{"formula": "ScSe2", "sg": "P-1", "xc": "HISS+SOC", "conduction-band effective mass [m_0]": 0.48}
{"formula": "ClF3H2Na6", "sg": "Cm", "xc": "PBEsol", "conduction-band effective mass [m_0]": 0.51}